DFT results

The complex formed by C incorporated on the N sublattice and a N-site vacancy (CN–VN) in wurtzite AlN in P6_3mc (charge +1, spin 1/2, about Cs symmetry, nucleus: Al with 2 N at 1.84 Å and 1 C at 1.85 Å, 3.47 Å from the atom with the most spin) was studied in hybrid DFT (HSE06) (remark: the isotropic part lacks core polarization), where its isotropic ²⁷Al hyperfine coupling a equals -21.7 MHz and its axial ²⁷Al hyperfine coupling b (A∥ = a + 2b) equals 3.86 MHz. Ge on Al's site in alpha-Al2O3 in R-3c (charge -2, spin 1/2, about C3 symmetry, nucleus: Al with 6 O at 1.87 to 2.06 Å, 2.94 Å from the atom with the most spin) was studied in r2SCAN on HSE06 geometries (remark: this charge is never the stable one; the isotropic part lacks core polarization), where its isotropic ²⁷Al hyperfine coupling a equals 42.4 MHz and its axial ²⁷Al hyperfine coupling b (A∥ = a + 2b) equals 5.33 MHz.